DFT (LDA) gives Cu₅NiCo₂ intermetallic (I4/mmm, No. 139) (remark: doubtful: it includes the strain energy of another functional's geometry) an excess enthalpy over a mechanical mixture of Pm3̄m Ni₃Co and Pm3̄m Cu₃Co of 17.21 meV atom⁻¹.